| crystal | symmetry | method | work function Φ [eV] |
|---|---|---|---|
| ZrCo2Si2 (100) | No. 57 | r²SCAN | 4.93 |